| crystal | theory | remark | thermochemical threshold Eth(0 K) [eV] |
|---|---|---|---|
| gas-phase dissociative ionization e⁻ + TiCl4(OMe2) → TiCl3(OMe2) + Cl⁺ + 2 e⁻ | ωB97M-V//ωB97X-D3(BJ) | not checked against measurements | 15.82 |